First-principles data

CsCaCO3F (P-6m2, No. 187); DFT-r2SCAN; E_form -2.6 eV per atom
Sr2Pt2InSi (P4mm); vdW-DF2; calculated energy band gap 0.0 eV
Mn5Hg3S8 (P3m1, No. 156); PET-OMat-S (machine-learned potential) (remark: not the ground state; without LO-TO splitting); maximum zone-center phonon frequency (no LO-TO splitting) 299 1/cm
SrIn2SnO6 (R3, No. 146), cell parameters taken from CaIn2SnO6; BLYP; calculated energy band gap 1.8 eV
Sc6Bi3TeSe2 (C2/m, No. 12); DFT-PBEsol; E_form -1.1 eV per atom
Cu2CdGeS2Te2 (C2, No. 5); DFT-r2SCAN; hole conductivity effective mass (directional harmonic mean) 0.213 m_0
Cu2SiS3 (Cmc21, No. 36), biaxial ε_∥ = +0.75%, (010) plane; DFT-r2SCAN; minimum optical phonon frequency ω_min at the Γ point (imaginary modes negative) 69.57 1/cm; average ε_∞ 7.841; static refractive index n(0) averaged over directions 2.800
rosiaite-type CaSb2O6, biaxial ε_∥ = -1.5%, (0001) plane; DFT-PBEsol; m_e* 0.40 m_0